Calculated properties

Calculations on Li₂SrBiI (R3̄m, No. 166) with HSE06+D3 yield a formation energy of -1.15 eV/atom.

With r²SCAN, we obtain for Gd₅Bi₃O₁₂ (Im3̄m, No. 229) a formation energy of -2.78 eV/atom.

Calculations on Th₂SnO₅ (P2₁/m, No. 11) with r²SCAN yield a density of 8.49 g/cm³ and a cohesive energy of 7.13 eV/atom.

With a fit to the RPA's screening (on r²SCAN's bands), we obtain for calcite-type ScBO3 (R-3c) an inverse range of the screening of 1.48 Å⁻¹.

With r²SCAN, we obtain for the (103) surface of ditantalum silicide (I4/mcm, No. 140) a work function of 4.13 eV.

Calculations on AuIn₁₇Sb₆S₃₆ (Pm, No. 6) with an optimally tuned hybrid (PBE-based) yield a tuned share of exact exchange at short range of 22.0 % and a spread of the Wannier function that it's tuned on of 2.54 Å².

Calculations on chalcopyrite-type CuPN₂ with HSE06+D3 yield a calculated least direct gap of 3.69 eV and a density of 5.45 g/cm³.

With r²SCAN+rVV10, we obtain for the (10-1) surface of Ac2MgHfTe6 (P21/c) a surface energy of 0.56 J/m2.

Calculations on Mg₃Sc₂Al₈Te₈S₁₀ (R3̄m, No. 166) with HSE06+D3 yield a volume of 24.4 Å³/atom.

With HSE, we obtain for Rb₃BAs₂ (Immm, No. 71) a calculated least direct gap of 2.36 eV.

With r²SCAN, we obtain for Co₂AlB₂ (Cmmm, No. 65) a formation energy of -0.26 eV/atom.

With r²SCAN, we obtain for WCoNi2 (I4/mmm) a volume of 11.6 Å³/atom.

Calculations on Cu₂CoMnO₄ (P2/m, No. 10) with r²SCAN+U yield a net magnetic moment of 0.00 μB/atom.

Calculations on La₁₂CoNi₉Ir₂Al₁₂ (Pm, No. 6) with r²SCAN+rVV10 yield a shear modulus of 32 GPa and a Young's modulus of 86 GPa.

With r²SCAN, we obtain for AlO₂H (P6₃/mmc, No. 194) a net magnetic moment of 0.00 μB/atom.

Calculations on wurtzite magnesium telluride (P6₃mc, No. 186) with r²SCAN+rVV10 yield a net magnetic moment of 0.00 μB/atom.

With the study of doping limits (r²SCAN+rVV10, against HSE06's band edges), we obtain for Cu₂CdSiTe₂Se₂ (Fmm2, No. 42) a n-type doping limit below the conduction-band bottom of 0.61 eV and a p-type doping limit above the valence-band top of -0.11 eV.

With r²SCAN, we obtain for the (221) surface of Hf2TaGe2 (P4/mbm) a work function of 4.06 eV.

Calculations on cubic cesium antimonide (Fm3̄m, No. 225) with HSE06+D3 yield a volume of 44.4 Å³/atom.

With HSE, we obtain for Ga₂AlTaSb₂O₁₂ (P2/c, No. 13) a calculated band gap of 3.81 eV.

With r²SCAN, we obtain for the (310) surface of Cu₆Au₃Be₂Zn₄ (Immm, No. 71) (slab: large) an adsorption energy of C by r2SCAN of 2.68 eV, an adsorption energy of CO by r2SCAN of -1.02 eV and an adsorption energy of C less that of CO by r2SCAN of 3.70 eV.

Calculations on the (331) surface of Os2TiSn (Fm-3m) with r²SCAN+rVV10 yield a surface energy of 2.88 J/m2.

Calculations on KAc₂AsTe₂ (P3̄m1, No. 164) with r²SCAN+rVV10 yield a volume of 37.9 Å³/atom.

With r²SCAN, we obtain for AgCr₂As₂S₄ (P3̄m1, No. 164) a volume of 18.6 Å³/atom.

With HSE, we obtain for Mg₁₆GeTe₁₈ (P3, No. 143) a calculated band gap of 1.70 eV.

Calculations on Hg3ScHf5N5 (P3m1) with r²SCAN, for its lowest face yield a surface energy of 0.55 J/m² and a work function of 4.49 eV.

Calculations on LiMnIrSb (F4̄3m, No. 216) with r²SCAN yield a density of 10.14 g/cm³, an energy above competing phases of 86 meV/atom, a cohesive energy of 4.07 eV/atom and a states at Fermi level of 0.22 per eV per atom.

Calculations on Cr₅Ge₃ (Cc, No. 9) with r²SCAN yield a density of 6.69 g/cm³, an energy above competing phases of 11 meV/atom, a cohesive energy of 3.63 eV/atom and a states at Fermi level of 0.61 per eV per atom.

With r²SCAN+rVV10, we obtain for Na₃ScCl₆ (R3̄, No. 148) a formation energy of -2.28 eV/atom.

Experimentally, BN (cubic (c-BN), F-43m) has a shear modulus of 405 GPa. Experimentally, BN (hexagonal, P63/mmc) has a Young's modulus of 33.8 GPa (ceramic, 298 K, hot-pressed, perpendicular to pressing direction). With r²SCAN+D4, we obtain for r-boron nitride a shear modulus of 101 GPa and a Young's modulus of 244 GPa.

Calculations on the (0001) surface of Li₃LaAs₂ (P3̄m1, No. 164) with r²SCAN yield a surface energy of 0.58 J/m2.

Calculations on bismuth tungstate (P2₁2₁2₁, No. 19) with r²SCAN yield a shear modulus of 16 GPa and a Young's modulus of 43 GPa.